DFT results

At the PET-MAD, anharmonic (SCPH), static frequency at 300 K, on a structure that the potential relaxed and DFT didn't level, RbZn2Sb2 in I4/mmm, #139 (temperature: 300) shows a static SCPH frequency of the lowest zone-center optical mode at room temperature using an MLIP of 58 cm-1.
According to PET-OMat, anharmonic (SCPH), static frequency at 300 K, on a structure that the potential relaxed and DFT didn't, FeVO4 in F-43m, #216 (temperature: 300) has a static SCPH frequency of the lowest zone-center optical mode at room temperature using an MLIP of 48 cm-1.
According to PET-MAD, anharmonic (SCPH), static frequency at 300 K, on a structure that the potential relaxed and DFT didn't, K2MgTiSi2 in P-4m2, #115 (temperature: 300) has a static SCPH frequency of the lowest zone-center optical mode at room temperature using an MLIP of 106 cm-1.
At the PET-OMAD, anharmonic (SCPH), static frequency at 300 K, on a structure that the potential relaxed and DFT didn't level, Mg2CdCl6 in P42/mnm, #136 (temperature: 300) shows a static SCPH frequency of the lowest zone-center optical mode at room temperature using an MLIP of 23 cm-1.